Computed values

| Crystal | Space group | System | Theory | Remark | Lattice thermal conductivity at 200 K [W/(m K)] | Lattice thermal conductivity at 400 K [W/(m K)] | Lattice thermal conductivity at 600 K [W/(m K)] |
|---|---|---|---|---|---|---|---|
| elemental silicon | - | tellurium substitutional, charge state 0, 1×10²⁰ defects per cm³ | r2SCAN + T-matrix and Boltzmann transport | this method missed its lab check; rough, as its electronic state depends on the k-points; sensitive to a small gap between the defect's levels | 76.6 | 46.7 | 34.6 |
| germanium | - | iodine substitutional, [defect] = 1×10²⁰ cm⁻³, q = +1, ignoring scattering from mobile carriers | r2SCAN + T-matrix and Boltzmann transport | this method missed its lab check on dopants that give free carriers; rough, as its electronic state depends on the k-points; sensitive to a small gap between the defect's levels | 34.7 | 21.6 | 16.0 |
| zinc-blende aluminum monophosphide | F-43m, cubic | iron on the aluminum site, neutral charge state, spin moment 5 μB, defect density 1×10²⁰ cm⁻³ | HSE06 (partly with r2SCAN force constants) + T-matrix and Boltzmann transport | the same calculation in r2SCAN missed its lab check; leaves out scattering by the defect's spin or reorientation | 93.8 | 48.9 | 33.4 |
| 3C-carborundum | - | magnesium on the carbon site, neutral, off-site Mg, vacancy–interstitial-like, defect concentration 1×10²⁰ cm⁻³ | HSE06 (partly with r2SCAN force constants) + T-matrix and Boltzmann transport | the same calculation in r2SCAN missed its lab check; may not be converged in the phonon mesh; from a small supercell, whose images affect the defect strongly | 264 | 147 | 108 |
| gallium monoarsenide | - | carbon interstitial, neutral charge state, spin moment 2 μB, defect density 1×10²⁰ cm⁻³ | HSE06 (partly with r2SCAN force constants) + T-matrix and Boltzmann transport | the same calculation in r2SCAN missed its lab check; leaves out scattering by the defect's spin or reorientation; from a small supercell, whose images affect the defect strongly; rough, as an atom is too loosely held to be harmonic | 37.9 | 21.8 | 15.3 |
| gallium(III) antimonide | - | tungsten on the gallium site, q = +1, S = 2/2, without phonon–carrier scattering, n_def = 1×10²⁰ cm⁻³ | r2SCAN + T-matrix and Boltzmann transport | this method missed its lab check on dopants that give free carriers; the defect's scattering is probably a little low; leaves out scattering by the defect's spin or reorientation | 26.0 | 15.3 | 10.7 |
| monoclinic hafnium(IV) oxide | P2_1/c, monoclinic | copper on the hafnium site, charge state -2, 1 unpaired electron, off-centre Cu, no phonon scattering by free carriers, 1×10^20 cm^-3 defects, averaged over crystal directions | r2SCAN + T-matrix and Boltzmann transport | this method missed its lab check on dopants that give free carriers; the defect's scattering is probably a little low; leaves out scattering by the defect's spin or reorientation; the host's anharmonic force constants fit less well than usual | 14.8 | 8.01 | 5.68 |
| wurtzite InN | P63mc | Hf on In's site, charge +1, no free-carrier scattering, 1e20 defects/cm³, averaged over directions | HSE06 (partly with r2SCAN force constants) + T-matrix and Boltzmann transport | the same calculation in r2SCAN missed its lab check on dopants that give free carriers; the defect's scattering is probably a little low | 159 | 75.4 | 47.9 |
| corundum (aluminum(III) oxide) | - | silicon interstitial, q = +2, defect density 1×10²⁰ cm⁻³, without phonon-carrier scattering, orientational average | HSE06 (partly with r2SCAN force constants) + T-matrix and Boltzmann transport | the same calculation in r2SCAN missed its lab check on dopants that give free carriers; the defect's scattering is probably a little low | 38.1 | 18.7 | 13.2 |
| cubic boron monoarsenide | F-43m, cubic | sulfur on the arsenic site, charge state q = 0, spin S = 1/2, defect density 1×10²⁰ cm⁻³ | HSE06 (partly with r2SCAN force constants) + T-matrix and Boltzmann transport | the same calculation in r2SCAN missed its lab check; leaves out scattering by the defect's spin or reorientation; from a small supercell, whose images affect the defect strongly; the force constants are rough | 233 | 147 | 118 |